At the ωB97M-V/SMD//B3LYP-D4 with no outer waters level, [Mn(C₆H₅O₂)(H₂O)₄]+ (solvent: water) (octahedral, sextet, ligand bound by 1 phenolic O and 1 phenolic OH, protonated at coordinated phenolic O; ligand, in any protonation state: catecholate) shows a Mn charge in Knizia's intrinsic atomic orbital scheme of 1.45 e, a total IAO partial charge on catecholate of -0.77 e, an average IAO charge per water ligand of 0.08 e, a max q_IAO(H) of 0.434 e and a spin density condensed to the manganese atom of 4.79.